First-principles data

Compound; Space group; System; Functional; Remark; Result
AlCu₄Zn; C2/m; biaxial ε_∥ = -0.75%, (100) plane; DFT-PBEsol; -; "density of states within about 0.2 eV of the Fermi energy 0.272 states/eV per atom; E_strain 1.018 meV per atom; mean biaxial stress (tension positive) -1.643 GPa"
MnNb₃; Cmmm; -; DFT-r2SCAN; -; "density of states within about 0.2 eV of the Fermi energy 0.948 states/eV per atom; mean carrier speed at the Fermi energy 4.140 10⁵ m/s"
ScSnZn₂; P4/mmm; -; rSCAN; -; "density of states within about 0.2 eV of the Fermi energy 0.276 states/eV per atom; mean carrier speed at the Fermi energy 8.696 10⁵ m/s"
CTiV; Cmmm; -; DFT (LDA); -; density of states within about 0.2 eV of the Fermi energy 0.589 states/eV per atom
CoPd7; Fm-3m; -; HSE12; doubtful; density of states within about 0.2 eV of the Fermi energy 0.382 states/eV per atom
Y2PdAg; P4/mmm; +2% biaxial strain in the (110) plane, other dimensions held; optB88-vdW; -; "density of states within about 0.2 eV of the Fermi energy 0.807 states/eV per atom; mean biaxial stress (tension positive) 3.129 GPa"
B2 rhodium aluminide; -; biaxial ε_∥ = -1%, (111) plane; DFT-PBEsol; -; "density of states within about 0.2 eV of the Fermi energy 0.282 states/eV per atom; mean carrier speed at the Fermi energy 5.539 10⁵ m/s; E_strain 3.436 meV per atom; mean biaxial stress (tension positive) -4.255 GPa"
PdRh₂; I4/mmm; -; DFT-HSE06; -; "density of states within about 0.2 eV of the Fermi energy 1.218 states/eV per atom; mean carrier speed at the Fermi energy 4.236 10⁵ m/s; Hill-averaged shear modulus G_H 101.2 GPa; Hill Young's modulus E_H 266.3 GPa; elastic tensor component C11 375.7 GPa; elastic tensor component C12 168.9 GPa"
B₂Mo₂Zr; I4/mmm; at the lattice parameters of ZrV₂B₂; LDA+SOC; -; density of states within about 0.2 eV of the Fermi energy 0.288 states/eV per atom
SrMg2Cu; R3m; on the lattice of SrMg2Pt; DFT-HSE06; -; "density of states within about 0.2 eV of the Fermi energy 0.576 states/eV per atom; mean carrier speed at the Fermi energy 6.419 10⁵ m/s"
PdSnY₂; Amm2; at the lattice parameters of Y₂PdGe; DFT-PBEsol; -; "density of states within about 0.2 eV of the Fermi energy 0.594 states/eV per atom; mean carrier speed at the Fermi energy 3.134 10⁵ m/s; isotropically averaged Drude plasma energy 2.841 eV; bulk resistivity × MFP, directional mean 23.68 10⁻¹⁶ Ω m²"
Pd₂Zn₃Zr; P4mm; -; DFT-PBEsol; -; density of states within about 0.2 eV of the Fermi energy 0.609 states/eV per atom
CoGeIrMn; F-43m; at a pressure of 12 GPa; DFT-HSE06; -; "density of states within about 0.2 eV of the Fermi energy 0.207 states/eV per atom; spin polarisation near the Fermi level 59.68 %; highest spin moment of any atom 3.761 Bohr magnetons"
C₅MoNb₂W₂; P3m1; -; WC; -; density of states within about 0.2 eV of the Fermi energy 0.436 states/eV per atom
CSi₅; Imm2; -; DFT-r2SCAN; -; density of states within about 0.2 eV of the Fermi energy 0.044 states/eV per atom
SSeTe₄Zr₃; P3m1; +2% (0001) biaxial strain, out-of-plane dimension fixed; HSE03+SOC; -; density of states within about 0.2 eV of the Fermi energy 0.110 states/eV per atom
InNb₆Sn; Pm-3; uniaxial [001] strain of +2%; DFT-HSE06; -; density of states within about 0.2 eV of the Fermi energy 1.012 states/eV per atom
rutile ruthenium dioxide; -; biaxial ε_∥ = -2.25%, (001) plane; r2SCAN+SOC; -; "density of states within about 0.2 eV of the Fermi energy 0.471 states/eV per atom; E_strain 15.27 meV per atom; mean biaxial stress (tension positive) -10.96 GPa"
Al₄Cu₂Rh; Cmmm; -; HSE12s+SOC; -; density of states within about 0.2 eV of the Fermi energy 0.210 states/eV per atom
Ba₂CoFeMn₂P₄; C222; at a pressure of 6 GPa; HLE17; -; density of states within about 0.2 eV of the Fermi energy 0.654 states/eV per atom
C₃Si₂W; Imm2; uniaxial [001] strain of +1.5%; rSCAN; -; density of states within about 0.2 eV of the Fermi energy 0.367 states/eV per atom
Nb₃Zr₅; P4/mmm; -; DFT-r2SCAN; -; density of states within about 0.2 eV of the Fermi energy 1.693 states/eV per atom
CaNbP2; R-3m; -; MS0; -; "density of states within about 0.2 eV of the Fermi energy 0.543 states/eV per atom; mean carrier speed at the Fermi energy 3.970 10⁵ m/s"
CGaRe₂; R3m; -; optPBE-vdW; -; "density of states within about 0.2 eV of the Fermi energy 0.821 states/eV per atom; mean carrier speed at the Fermi energy 3.398 10⁵ m/s"
TaRh2Al; P4/mmm; -; r2SCAN+rVV10+SOC; -; "density of states within about 0.2 eV of the Fermi energy 0.478 states/eV per atom; mean carrier speed at the Fermi energy 6.137 10⁵ m/s"
iron(II) sulfide; P4/nmm; uniaxial [100] strain of +2%; rVV10; -; "density of states within about 0.2 eV of the Fermi energy 0.544 states/eV per atom; mean carrier speed at the Fermi energy 2.981 10⁵ m/s; E_strain 1.799 meV per atom; uniaxial stress σ (positive in tension) 1.873 GPa"
L12 titanium trialuminide; Pm-3m; uniaxial [110] strain of +1%; vdW-DF3-opt1; -; "density of states within about 0.2 eV of the Fermi energy 0.591 states/eV per atom; mean carrier speed at the Fermi energy 5.156 10⁵ m/s; E_strain 0.873 meV per atom; uniaxial stress σ (positive in tension) 1.766 GPa"
aluminum monoselenide; Fm-3m; -; OFR2; -; "density of states within about 0.2 eV of the Fermi energy 0.447 states/eV per atom; mean carrier speed at the Fermi energy 8.489 10⁵ m/s"
B8 aluminum phosphide; -; -; TPSS; -; density of states within about 0.2 eV of the Fermi energy 0.131 states/eV per atom
GaZn₃Zr₂; Pmm2; -; SG4; -; density of states within about 0.2 eV of the Fermi energy 0.514 states/eV per atom
In3Ir2Ag; P4/mmm; on the lattice of Cd3Ir2Ag; MS-PBEl; -; density of states within about 0.2 eV of the Fermi energy 0.534 states/eV per atom
InPbSb₂; R-3m; -; DFT-PBEsol; -; "density of states within about 0.2 eV of the Fermi energy 0.567 states/eV per atom; mean carrier speed at the Fermi energy 9.264 10⁵ m/s; Hill-averaged shear modulus G_H 19.31 GPa; Hill Young's modulus E_H 51.77 GPa; elastic tensor component C11 80.18 GPa; elastic tensor component C12 33.94 GPa"